| compound | symmetry | method | formation energy [eV atom⁻¹] |
|---|---|---|---|
| monoclinic indium gallium telluride InGa5Te4 | Cm, No. 8 | DFT (r2SCAN) | -0.19 |